Computed values

We ran r²SCAN + Landauer transport on Ni at the Σ19 (116)[1-10] symmetric tilt grain boundary in bcc Mo (substituting for Mo, 3.27 solute atoms per nm²) (remark: this method missed its lab check on pure metals' clean boundaries; may not be converged) and found that its specific resistance added to the clean boundary's is -0.104 fΩ m², its specific resistance is 0.747 fΩ m², its mean electron reflection probability is 48.0 % and its Landauer conductance per area is 0.6433 ×10¹⁵ S/m².